Calculated properties

formula; symmetry; functional; result
TlCl₂Br; #8; rVV10; "shear modulus (Hill average) 6.50 GPa; Young's modulus (Hill average) 16.95 GPa; Poisson's ratio (Hill average) 0.304"
MgPb₃Se₄; #166; GFN1-xTB (tight binding); "shear modulus (Hill average) 31.17 GPa; Young's modulus (Hill average) 82.88 GPa; elastic constant C11 114.0 GPa; elastic constant C12 57.58 GPa; elastic constant C13 68.49 GPa; elastic constant C33 112.6 GPa"